DFT results

Compound & Symmetry & Functional & Remark & Electronic density of states near the Fermi level (within about 0.2 eV) [states/eV per atom] & Spin polarisation near the Fermi level [%] \\
\hline
VSnS4 & P2/m & PBE+D3(BJ) & doubtful: the cell's symmetry or starting geometry may have kept it from a lower structure & 0.446 & 58.83 \\